Relaxed structures from a DFT study of Hf on Si's site near the interface of orthorhombic Hf0.5Zr0.5O2(100) on amorphous SiO2

They can include metastable forms and reference structures, such as a clean host or a free molecule. Learned potentials proposed many of the starting structures, and made any amorphous part.

A periodic cell (Hf26O174Si36Zr25), relaxed in HSE06:
261
Lattice="11.3069 0 0 0.0483 11.343 0 0 0 25.8547" pbc="T T T"
O 0.535 0.879 0.054
O 2.979 5.742 0.076
O 9.542 7.521 0.064
O 11.322 9.793 0.07
O 6.717 1.032 0.196
O 0.445 6.386 0.153
O 5.046 7.662 0.172
O 7.346 8.972 0.206
O 9.32 1.778 0.281
O 2.55 10.82 0.291
O 5.083 4.137 0.355
Hf 3.603 9.104 0.866
Hf 1.503 5.011 1.107
Zr 4.605 5.822 1.123
Zr 11.309 8.019 1.115
Zr 9.175 3.872 1.17
Zr 2.397 1.354 1.316
Zr 6.734 10.665 1.319
Hf 5.923 2.765 1.369
Hf 7.998 7.396 1.44
Hf 10.38 0.459 1.472
O 11.067 3.772 1.714
O 4.319 1.583 1.825
O 1.886 8.451 1.805
O 8.712 10.743 1.801
O 6.439 6.311 2.127
O 5.14 10.099 2.395
O 0.729 1.083 2.545
O 7.607 3.324 2.51
O 8.824 5.569 2.472
O 9.777 7.909 2.535
O 2.056 3.237 2.553
O 3.056 5.526 2.555
O 4.135 7.845 2.62
O 6.495 0.967 2.804
O 0.624 6.357 2.8
O 10.956 10.223 2.767
O 7.366 8.811 2.906
O 9.703 1.793 2.985
O 5.233 4.03 3.023
O 2.868 11.159 2.983
Zr 0.224 2.857 3.613
Zr 2.406 7.365 3.595
Zr 4.624 0.55 3.68
Zr 6.963 5.11 3.68
Zr 9.228 9.677 3.7
Hf 5.577 8.574 3.947
Hf 3.42 4.068 4.029
Hf 10.217 6.33 3.974
Hf 1.163 10.891 4.036
Hf 7.925 1.809 4.068
O 10.316 4.281 4.448
O 1.286 8.828 4.493
O 3.574 2.039 4.567
O 5.794 6.556 4.574
O 8.16 11.132 4.585
O 9.55 8.083 5.04
O 5.037 10.33 5.019
O 0.466 1.302 5.054
O 7.266 3.546 5.108
O 2.746 5.825 5.067
O 1.65 3.555 5.239
O 8.441 5.83 5.183
O 3.899 8.099 5.246
O 10.713 10.358 5.327
O 6.178 1.27 5.372
O 0.18 6.535 5.633
O 6.968 8.838 5.631
O 9.2 2.056 5.744
O 4.677 4.288 5.74
O 2.467 11.113 5.719
Zr 2.3 1.817 6.301
Zr 9.084 4.094 6.296
Zr 4.557 6.359 6.29
Zr 0.061 8.612 6.276
Zr 6.858 10.864 6.298
Hf 10.349 0.636 6.638
Hf 1.34 5.149 6.633
Hf 8.091 7.435 6.587
Hf 3.624 9.695 6.617
Hf 5.834 2.886 6.687
O 6.416 6.26 7.133
O 1.905 8.575 7.123
O 4.108 1.772 7.235
O 10.923 4.01 7.153
O 8.659 10.872 7.207
O 0.817 1.138 7.616
O 9.872 7.965 7.621
O 7.622 3.447 7.726
O 3.109 5.675 7.672
O 5.389 10.249 7.653
O 8.765 5.702 7.825
O 1.963 3.414 7.936
O 4.258 7.993 7.856
O 11.016 10.224 7.851
O 6.5 1.182 8.003
O 0.734 6.31 8.297
O 7.507 8.601 8.292
O 9.766 1.782 8.419
O 5.24 3.989 8.424
O 3.056 10.83 8.374
Zr 6.941 5.231 8.917
Zr 2.493 7.439 8.871
Zr 9.212 9.752 8.898
Zr 4.733 0.646 8.978
Zr 0.171 2.895 8.952
Hf 10.204 6.429 9.172
Hf 1.208 10.847 9.156
Hf 5.699 8.72 9.286
Hf 7.925 1.938 9.359
Hf 3.416 4.042 9.35
O 1.221 8.79 9.642
O 5.713 6.633 9.68
O 10.326 4.372 9.827
O 3.527 1.983 9.999
O 8.295 11.296 9.967
O 0.61 1.238 10.132
O 2.735 5.837 10.239
O 9.616 8.164 10.216
O 5.159 10.473 10.261
O 7.314 3.72 10.416
O 8.424 5.984 10.393
O 10.713 10.391 10.372
O 3.899 8.207 10.524
O 6.196 1.466 10.64
O 1.605 3.557 10.626
O 7.05 8.98 10.912
O 4.671 4.32 11.039
O 11.332 6.566 10.994
O 9.174 2.23 11.143
O 2.27 10.877 11.112
Zr 4.471 6.415 11.434
Zr 0.15 8.678 11.434
Zr 2.175 1.576 11.528
Zr 9.057 4.29 11.5
Hf 10.021 0.441 11.68
Zr 6.764 10.983 11.683
Hf 8.255 7.581 11.826
Hf 1.238 5.278 11.855
Hf 5.92 3.065 12.115
O 6.403 6.405 12.138
O 1.845 8.263 12.26
Hf 3.38 9.527 12.271
O 10.87 4.001 12.558
O 8.482 11.143 12.585
O 0.279 1.512 12.651
O 3.019 5.832 12.812
O 3.493 1.028 12.95
O 9.919 8.212 12.871
O 11.011 10.351 12.931
O 8.797 5.836 12.977
O 6.101 1.289 13.143
O 4.639 7.767 13.148
O 5.184 10.417 13.063
O 7.475 3.842 13.219
O 1.923 3.304 13.26
Si 0.313 2.898 13.463
Si 6.127 7.271 13.549
O 7.306 8.324 13.503
O 4.561 3.456 13.569
Si 4.803 0.522 13.775
O 0.826 5.878 13.77
Si 10.395 9.296 14.008
Si 7.836 5.188 14.138
O 2.748 9.889 14.131
Si 2.307 6.147 14.308
Si 3.194 3.537 14.378
O 6.514 6.062 14.597
O 0.372 8.738 14.793
O 11.193 2.714 14.959
Si 1.94 8.953 15.149
O 9.293 9.624 15.136
O 2.921 4.915 15.161
O 2.595 7.467 15.157
O 4.754 0.657 15.398
O 2.901 2.382 15.47
O 8.721 5.004 15.468
O 0.489 0.363 16.145
Si 11.191 1.842 16.323
Si 4.127 1.828 16.363
O 9.599 7.351 16.434
O 5.14 3.098 16.522
Si 9.348 8.946 16.622
O 9.626 1.671 16.678
Si 9.448 5.769 16.714
O 1.893 9.557 16.661
O 10.832 5.009 17.049
Si 0.688 10.478 17.213
O 7.539 3.031 17.442
O 7.944 9.185 17.415
O 10.595 9.652 17.395
O 0.64 2.711 17.46
Si 6.06 3.55 17.773
O 3.652 1.421 17.859
Si 8.802 2.2 17.959
O 6.103 5.144 18.095
O 8.641 5.557 18.077
Si 11.144 3.911 18.219
O 1.049 11.144 18.635
O 8.264 0.921 18.767
O 9.806 3.162 18.799
Si 7.239 8.93 18.866
Si 7.336 5.801 18.959
O 5.504 2.759 19.066
O 5.645 9.182 19.058
O 7.369 7.374 19.23
Si 4.183 1.871 19.344
O 0.667 4.589 19.388
O 3.267 8.542 19.914
O 7.974 9.905 19.927
Si 8.62 0.01 20.045
O 4.581 0.546 20.145
Si 0.488 10.879 20.125
O 10.236 11.166 20.171
O 3.226 2.667 20.389
O 7.4 5.016 20.361
Si 4.793 8.801 20.399
O 1.115 6.94 20.513
O 0.783 9.366 20.505
Si 1.099 5.346 20.748
Si 1.929 8.294 20.823
O 2.659 5.073 21.037
O 1.14 0.492 21.202
O 5.39 7.499 21.175
O 8.131 0.819 21.332
O 5.069 4.207 21.357
Si 3.529 3.831 21.512
O 4.986 9.914 21.574
Si 4.666 0.143 21.709
Si 6.59 4.565 21.679
O 0.187 4.831 21.968
O 7.302 3.225 22.229
O 2.499 8.552 22.311
Si 7.296 1.626 22.413
O 5.811 1.002 22.46
O 3.341 0.419 22.572
Si 1.741 0.547 22.683
O 6.538 5.785 22.748
Si 5.57 7.088 22.733
O 3.222 3.528 23.076
O 1.3 1.939 23.349
O 4.127 6.818 23.395
O 9.6 6.525 23.492
O 1.474 6.673 23.567
Si 2.734 7.639 23.641
O 6.257 8.267 23.649
O 1.23 10.755 23.707
O 8.068 1.379 23.816
Hf 11.329 5.488 23.819
Si 2.172 3 24.209
O 1.117 4.066 24.867
Si 8.937 6.341 24.921
O 2.773 8.534 24.975
Si 6 8.675 25.174
Si 7.922 1.854 25.319
Si 1.122 10.796 25.306
O 9.675 4.903 25.355
O 2.858 2.369 25.519
O 7.47 6.331 25.553
O 5.253 10.071 25.588
O 7.489 3.339 25.757

A periodic cell (Hf26O174Si36Zr25), relaxed in HSE06:
261
Lattice="11.3069 0 0 0.0483 11.343 0 0 0 25.8547" pbc="T T T"
O 0.138 9.527 0.012
O 0.5 0.704 0.094
O 9.57 7.42 0.092
O 6.729 1.038 0.209
O 5.074 7.672 0.18
O 7.382 8.982 0.178
O 9.324 1.825 0.292
O 0.484 6.167 0.263
O 2.601 10.824 0.261
O 5.062 4.124 0.398
Hf 1.67 4.674 0.817
Hf 3.637 9.099 0.871
Zr 9.181 3.938 1.135
Zr 4.599 5.841 1.13
Zr 0.052 7.838 1.155
Zr 6.719 10.657 1.319
Zr 2.35 1.282 1.361
Hf 5.926 2.761 1.393
Hf 7.991 7.407 1.434
Hf 10.331 0.512 1.528
O 11.062 3.716 1.68
O 4.287 1.573 1.785
O 1.929 8.437 1.79
O 8.695 10.77 1.804
O 6.453 6.286 2.115
O 5.101 10.099 2.378
O 7.624 3.326 2.513
O 2.997 5.484 2.464
O 8.838 5.577 2.467
O 9.734 7.931 2.535
O 0.712 1.101 2.572
O 2.053 3.201 2.567
O 4.16 7.796 2.612
O 6.465 0.976 2.809
O 10.94 10.253 2.77
O 0.573 6.531 2.94
O 7.334 8.839 2.88
O 9.698 1.79 3.043
O 5.232 4.024 3.047
O 2.838 11.176 2.979
Zr 0.213 2.888 3.622
Zr 2.38 7.365 3.575
Zr 4.605 0.562 3.682
Zr 6.962 5.109 3.686
Zr 9.22 9.684 3.691
Hf 5.562 8.574 3.949
Hf 3.4 4.081 4.004
Hf 10.187 6.366 4.002
Hf 7.905 1.816 4.084
Hf 1.136 10.901 4.063
O 10.308 4.305 4.459
O 1.31 8.861 4.517
O 3.567 2.051 4.564
O 5.792 6.557 4.569
O 8.14 11.135 4.584
O 2.738 5.832 5.037
O 5.023 10.341 5.005
O 0.452 1.325 5.07
O 7.254 3.552 5.117
O 9.53 8.108 5.056
O 1.641 3.572 5.239
O 8.411 5.839 5.202
O 3.902 8.105 5.253
O 10.703 10.372 5.332
O 6.162 1.278 5.378
O 6.951 8.841 5.629
O 4.659 4.296 5.741
O 0.146 6.553 5.688
O 2.466 11.137 5.724
O 9.178 2.066 5.761
Zr 2.291 1.836 6.304
Zr 9.073 4.106 6.306
Zr 4.549 6.362 6.285
Zr 0.056 8.624 6.287
Zr 6.85 10.869 6.297
Hf 10.339 0.652 6.646
Hf 1.324 5.163 6.633
Hf 8.077 7.448 6.599
Hf 3.612 9.7 6.615
Hf 5.818 2.9 6.689
O 6.402 6.273 7.142
O 1.897 8.588 7.135
O 4.097 1.787 7.241
O 10.914 4.015 7.16
O 8.65 10.88 7.211
O 0.812 1.15 7.623
O 9.862 7.979 7.636
O 5.376 10.258 7.647
O 7.61 3.459 7.733
O 3.094 5.692 7.661
O 8.756 5.713 7.834
O 1.955 3.427 7.942
O 4.248 8.003 7.864
O 11.009 10.237 7.855
O 6.491 1.191 8.006
O 0.73 6.311 8.319
O 7.495 8.615 8.297
O 9.759 1.79 8.428
O 5.23 4.003 8.428
O 3.05 10.838 8.378
Zr 6.933 5.241 8.923
Zr 2.487 7.444 8.876
Zr 9.207 9.76 8.902
Zr 4.724 0.653 8.976
Zr 0.166 2.904 8.959
Hf 10.197 6.439 9.179
Hf 1.203 10.856 9.159
Hf 5.688 8.727 9.288
Hf 7.915 1.947 9.362
Hf 3.41 4.047 9.356
O 1.216 8.798 9.647
O 5.707 6.641 9.689
O 10.32 4.38 9.834
O 3.522 1.99 10.003
O 8.288 11.305 9.973
O 0.608 1.245 10.136
O 2.734 5.842 10.243
O 9.61 8.174 10.226
O 5.157 10.48 10.258
O 7.308 3.728 10.421
O 8.419 5.993 10.401
O 10.707 10.399 10.374
O 3.894 8.214 10.533
O 6.19 1.475 10.643
O 1.601 3.564 10.636
O 7.043 8.984 10.92
O 4.668 4.324 11.045
O 11.326 6.574 11.004
O 9.166 2.236 11.149
O 2.267 10.882 11.116
Zr 4.47 6.42 11.441
Zr 0.147 8.686 11.436
Zr 2.172 1.579 11.532
Zr 9.052 4.297 11.505
Hf 10.015 0.447 11.682
Zr 6.763 10.988 11.68
Hf 8.252 7.589 11.835
Hf 1.232 5.286 11.861
Hf 5.918 3.069 12.117
O 6.402 6.408 12.146
O 1.84 8.268 12.267
Hf 3.377 9.53 12.271
O 0.276 1.516 12.649
O 10.867 4.007 12.563
O 8.48 11.142 12.589
O 3.016 5.833 12.818
O 9.921 8.217 12.88
O 11.015 10.357 12.932
O 3.491 1.03 12.954
O 8.796 5.841 12.984
O 6.1 1.291 13.144
O 5.184 10.418 13.058
O 7.473 3.846 13.224
O 4.637 7.768 13.157
O 1.92 3.301 13.272
Si 0.308 2.899 13.463
O 7.304 8.326 13.514
O 4.56 3.458 13.575
Si 6.125 7.273 13.557
Si 4.803 0.52 13.773
O 0.824 5.879 13.779
Si 10.405 9.302 14.01
Si 7.834 5.191 14.142
O 2.757 9.891 14.137
Si 2.307 6.146 14.314
Si 3.194 3.535 14.385
O 6.513 6.064 14.606
O 0.381 8.746 14.8
O 11.174 2.7 14.954
O 9.309 9.63 15.144
O 2.92 4.913 15.168
O 2.599 7.465 15.163
Si 1.951 8.953 15.153
O 4.76 0.648 15.397
O 2.912 2.382 15.482
O 8.721 5.003 15.471
O 0.499 0.35 16.14
Si 11.195 1.826 16.315
Si 4.141 1.818 16.364
O 9.62 7.347 16.433
O 5.163 3.08 16.527
Si 9.376 8.943 16.622
O 9.637 1.652 16.698
Si 9.46 5.765 16.71
O 1.912 9.554 16.668
O 10.847 5.005 17.038
Si 0.707 10.475 17.218
O 0.66 2.699 17.436
O 7.975 9.182 17.416
O 10.617 9.645 17.405
O 7.561 3.025 17.47
Si 6.076 3.539 17.781
O 3.67 1.403 17.861
Si 8.827 2.197 17.981
O 6.116 5.136 18.089
O 8.658 5.554 18.078
Si 11.178 3.903 18.196
O 1.065 11.152 18.638
O 8.293 0.927 18.804
O 9.845 3.166 18.802
Si 7.29 8.929 18.871
Si 7.348 5.797 18.953
O 5.511 2.751 19.074
O 5.704 9.21 19.059
O 7.387 7.369 19.231
Si 4.192 1.857 19.345
O 0.746 4.571 19.341
O 3.316 8.639 19.876
O 8.051 9.885 19.932
Si 8.657 0.006 20.073
Si 0.52 10.876 20.132
O 4.581 0.543 20.168
O 10.278 11.206 20.213
O 3.222 2.658 20.377
O 7.393 5.01 20.354
O 1.248 6.945 20.387
Si 4.843 8.829 20.39
O 0.79 9.349 20.484
Si 1.121 5.371 20.689
Si 1.986 8.32 20.768
O 2.621 5.023 21.146
O 1.211 0.446 21.224
O 5.378 7.494 21.155
O 8.139 0.788 21.364
O 5.065 4.178 21.369
Si 3.533 3.783 21.529
O 5.078 9.918 21.578
Si 4.703 0.133 21.728
Si 6.588 4.556 21.674
O 0.084 4.985 21.853
O 7.326 3.228 22.217
O 2.549 8.548 22.262
Si 7.315 1.631 22.426
O 5.82 1.031 22.474
O 3.386 0.345 22.62
Si 1.784 0.439 22.717
O 6.521 5.778 22.737
Si 5.547 7.077 22.717
O 3.252 3.407 23.091
O 1.335 1.805 23.435
O 4.098 6.79 23.359
O 9.493 6.614 23.457
O 1.393 6.802 23.596
Si 2.736 7.662 23.622
O 6.234 8.254 23.634
Hf 11.239 5.603 23.705
O 1.246 10.65 23.713
O 8.079 1.401 23.833
Si 2.104 3.003 24.165
O 1.003 4.109 24.588
Si 8.882 6.341 24.896
O 2.848 8.562 24.944
O 9.626 4.888 25.243
Si 6.025 8.673 25.162
Si 7.921 1.877 25.335
Si 1.14 10.643 25.321
O 7.428 6.351 25.544
O 5.288 10.076 25.579
O 2.567 2.713 25.713
O 7.468 3.357 25.768
O 3.052 5.699 25.8

A periodic cell (Hf26O174Si36Zr25, charge +4), relaxed in HSE06:
261
Lattice="11.3069 0 0 0.0483 11.343 0 0 0 25.8547" pbc="T T T"
O 8.915 5.653 0.118
O 9.554 8.046 0.099
O 11.247 10.045 0.059
O 6.696 1.074 0.184
O 0.145 6.481 0.163
O 4.576 7.757 0.213
O 2.439 10.827 0.293
O 9.271 1.902 0.36
O 4.867 4.173 0.356
O 7.07 8.729 0.361
Zr 2.311 1.758 1.018
Hf 1.319 5.061 1.202
Zr 4.572 5.901 1.196
Zr 8.995 3.969 1.267
Zr 11.298 8.435 1.318
Zr 6.8 10.713 1.289
Hf 10.404 0.513 1.433
Hf 5.798 2.791 1.36
Hf 3.621 9.517 1.388
Hf 8.114 7.355 1.517
O 10.931 3.94 1.685
O 1.936 8.365 1.659
O 8.734 10.712 1.738
O 4.157 1.595 1.797
O 6.478 6.188 1.8
O 2.989 5.585 2.414
O 0.849 1.046 2.455
O 7.536 3.31 2.52
O 1.945 3.361 2.474
O 5.332 10.103 2.508
O 9.837 7.864 2.608
O 6.413 1.028 2.746
O 8.711 5.596 2.709
O 10.986 10.152 2.675
O 0.626 6.325 2.849
O 4.135 7.912 2.756
O 9.729 1.752 2.991
O 5.165 4.099 2.956
O 7.46 8.612 3.018
O 2.979 10.725 2.993
Zr 4.618 0.548 3.725
Zr 0.185 2.831 3.651
Zr 2.397 7.353 3.687
Zr 6.93 5.104 3.762
Zr 9.226 9.652 3.783
Hf 3.386 4.064 4.027
Hf 1.195 10.884 4.033
Hf 7.892 1.795 4.081
Hf 10.223 6.303 4.082
Hf 5.631 8.595 4.077
O 1.24 8.809 4.435
O 3.485 2.018 4.463
O 10.325 4.247 4.464
O 5.794 6.552 4.501
O 8.081 11.099 4.515
O 0.45 1.3 5.005
O 2.751 5.809 5.011
O 7.237 3.552 5.088
O 9.53 8.084 5.092
O 5.014 10.357 5.077
O 1.64 3.551 5.227
O 6.144 1.283 5.327
O 8.452 5.801 5.281
O 3.913 8.08 5.31
O 10.712 10.369 5.264
O 9.15 2.026 5.718
O 4.655 4.264 5.677
O 0.207 6.548 5.659
O 6.948 8.838 5.696
O 2.452 11.108 5.674
Zr 2.265 1.813 6.331
Zr 4.532 6.346 6.347
Zr 11.341 8.628 6.329
Zr 9.046 4.071 6.375
Zr 6.815 10.891 6.361
Hf 10.311 0.634 6.662
Hf 5.792 2.887 6.718
Hf 1.307 5.13 6.681
Hf 8.076 7.419 6.666
Hf 3.605 9.695 6.671
O 6.379 6.24 7.12
O 1.877 8.587 7.115
O 4.087 1.749 7.189
O 10.899 4.006 7.152
O 8.643 10.841 7.176
O 0.79 1.131 7.574
O 3.081 5.681 7.646
O 9.874 7.944 7.647
O 7.582 3.433 7.728
O 5.38 10.234 7.686
O 10.988 10.223 7.83
O 1.938 3.406 7.945
O 8.717 5.693 7.878
O 4.222 7.99 7.886
O 6.478 1.167 7.978
O 0.711 6.281 8.316
O 7.487 8.573 8.329
O 9.734 1.782 8.388
O 5.186 3.978 8.403
O 3.033 10.845 8.36
Zr 2.467 7.426 8.917
Zr 9.186 9.732 8.932
Zr 4.722 0.634 9.014
Zr 0.144 2.89 8.99
Zr 6.898 5.217 8.972
Hf 10.181 6.41 9.222
Hf 1.191 10.821 9.172
Hf 5.669 8.701 9.34
Hf 7.902 1.924 9.396
Hf 3.383 4.011 9.415
O 1.183 8.771 9.639
O 5.677 6.614 9.69
O 10.281 4.356 9.821
O 3.516 1.966 10.008
O 8.284 11.284 9.965
O 0.624 1.228 10.079
O 9.574 8.158 10.236
O 2.705 5.826 10.25
O 5.119 10.469 10.276
O 7.271 3.703 10.414
O 8.387 5.97 10.43
O 10.693 10.383 10.362
O 3.868 8.193 10.545
O 6.17 1.443 10.645
O 1.6 3.541 10.66
O 7.009 8.973 10.937
O 4.646 4.313 11.046
O 11.301 6.561 11.005
O 9.147 2.217 11.127
O 2.237 10.845 11.114
Zr 8.996 4.285 11.529
Zr 4.417 6.406 11.478
Zr 0.109 8.67 11.459
Zr 2.155 1.527 11.554
Hf 9.957 0.409 11.678
Zr 6.698 10.959 11.733
Hf 1.199 5.284 11.895
Hf 8.207 7.567 11.871
Hf 5.853 3.042 12.163
O 6.345 6.409 12.159
O 1.801 8.232 12.271
Hf 3.325 9.503 12.35
O 0.265 1.489 12.546
O 10.848 4.012 12.479
O 8.424 11.134 12.596
O 2.978 5.822 12.858
O 9.879 8.193 12.879
O 10.954 10.333 12.922
O 3.435 0.974 12.998
O 8.742 5.812 13.015
O 5.144 10.389 13.108
O 6.031 1.268 13.17
O 7.411 3.828 13.22
O 4.58 7.765 13.183
Si 0.209 2.861 13.384
O 1.823 3.257 13.371
O 7.253 8.314 13.528
O 4.47 3.44 13.571
Si 6.07 7.266 13.584
Si 4.753 0.487 13.833
O 0.775 5.871 13.793
Si 10.327 9.295 14.015
Si 7.764 5.163 14.166
O 2.674 9.871 14.183
Si 3.13 3.522 14.439
Si 2.248 6.147 14.36
O 6.446 6.044 14.615
O 10.711 2.564 14.696
O 0.287 8.733 14.818
O 9.18 9.627 15.092
O 2.865 4.911 15.206
O 2.502 7.471 15.224
Si 1.845 8.96 15.214
O 4.728 0.606 15.458
O 8.62 4.942 15.508
O 2.947 2.384 15.56
O 0.18 0.234 15.859
Si 10.908 1.719 16.059
Si 4.16 1.796 16.436
O 9.457 7.344 16.366
O 5.257 2.994 16.598
Si 9.193 8.934 16.567
O 9.434 1.619 16.679
Si 9.408 5.765 16.679
O 1.737 9.64 16.701
O 0.582 2.637 16.946
O 10.853 5.074 16.907
Si 0.442 10.531 17.103
O 7.786 9.161 17.366
O 10.411 9.64 17.376
O 7.579 3.037 17.789
Si 11.317 3.836 17.849
Si 6.077 3.557 17.868
O 3.67 1.426 17.959
Si 8.907 2.212 18.078
O 6.123 5.17 18.068
O 8.704 5.554 18.105
O 0.554 0.167 18.412
O 10.074 3.175 18.688
O 1.23 4.335 18.784
Si 7.364 5.802 18.928
Si 7.215 8.912 18.864
O 8.529 0.958 18.993
O 5.394 2.918 19.195
O 5.641 9.163 19.198
O 7.37 7.363 19.252
Si 4.2 1.873 19.436
O 1.761 6.921 19.387
O 0.911 9.395 19.615
Si 1.388 5.442 19.913
O 8.03 9.851 19.891
Si 0.452 10.906 19.904
O 4.693 0.568 20.221
Si 8.745 11.256 20.184
O 7.378 5.024 20.346
Si 1.844 8.285 20.262
O 3.34 8.832 20.381
O 10.282 10.954 20.504
O 3.253 2.614 20.603
Si 4.921 8.871 20.617
O 0.035 5.496 20.813
O 1.291 0.311 21.03
O 2.599 5.085 20.964
O 5.367 7.484 21.349
O 8.066 0.622 21.476
Si 3.535 3.924 21.496
O 5.067 4.277 21.56
Si 6.663 4.554 21.689
O 1.184 8.058 21.735
O 5.291 9.984 21.746
Si 4.78 0.176 21.788
O 7.387 3.197 22.144
Hf 0.132 6.595 22.384
O 3.376 0.32 22.549
Si 1.794 0.556 22.523
Si 7.33 1.619 22.456
O 5.793 1.145 22.595
O 6.704 5.754 22.798
Si 5.594 6.933 22.836
O 1.462 2.08 23.051
O 3.144 3.963 23.318
O 4.187 6.346 23.426
O 1.48 5.848 23.516
O 3.162 8.96 23.612
O 1.178 10.913 23.649
O 9.96 6.647 23.688
O 8.127 1.472 23.862
O 6.047 8.106 23.869
Si 2.948 5.575 24.046
Si 2.286 2.79 24.247
O 2.356 8.506 24.359
O 3.214 1.782 25.046
Si 1.086 10.986 25.247
Si 7.898 1.938 25.347
Si 9.989 6.644 25.262
Si 5.702 8.658 25.328
O 1.562 3.512 25.538
O 2.873 5.717 25.653
O 5.142 10.134 25.742
O 0.502 1.085 25.789
O 7.401 3.419 25.77
